Calculated properties

Calculations on Sr$_2$Pt$_2$Bi$_3$ (space group No. 12) with r2SCAN+rVV10 yield an electronic DOS at the Fermi energy of 0.56 per eV per atom.